{"compound": "AuPdCoFe", "space_group": "No. 47", "system": "on the lattice of FeCoPdNi", "method": "GGA-PBEsol", "total magnetic moment per atom [μB per atom]": 1.2}